Calculations on intermetallic Fe3Mn (P2/m, #10) with LDA (VWN) yield a calculated energy band gap of 0.00 eV.
Calculations on AuIn5S4Se4 (P-42m, #111) with DFT (LDA) yield a calculated energy band gap of 0.19 eV.
With optB88-vdW, we obtain for In2TeSe (Fmmm, #69) (-1.5% biaxial strain in the (010) plane) a calculated energy band gap of 0.00 eV.
With M08-SO, we obtain for Cs6GaBAs4 (C2, #5) a calculated energy band gap of 2.81 eV.
With B1WC, we obtain for sodium tantalum fluoride (Na3TaF8) (C2/c, #15) (+2% biaxial strain in the (100) plane) a calculated energy band gap of 6.76 eV.
With TPSS, we obtain for rubidium rhodium hydride (Rb3RhH6) (Fm-3m, #225) (at 1.5 GPa) a calculated energy band gap of 3.34 eV.
With DSH, we obtain for calcium lanthanum bismuth oxide (Ca2LaBiO6) (R-3, #148) a calculated energy band gap of 4.80 eV.
Calculations on RaMnTeO6 (P312, #149) (at 6 GPa) with BEEF-vdW yield a calculated energy band gap of 1.23 eV.
With DFT-HSE06, we obtain for BaMgPH (P4/nmm, #129) a calculated energy band gap of 2.24 eV.
With r²SCAN+D3(BJ), we obtain for CH3SiNO (Pnma, #62) (at 2 GPa) a calculated energy band gap of 6.02 eV.
With rSCAN, we obtain for strontium nickel oxide (SrNi2O6) (P-31m, #162) (on the lattice of SrPt2O6) a calculated energy band gap of 0.00 eV.
Calculations on intermetallic CaCu2Sn2 (C2/m, #12) with DFT-PBEsol yield a calculated energy band gap of 0.00 eV.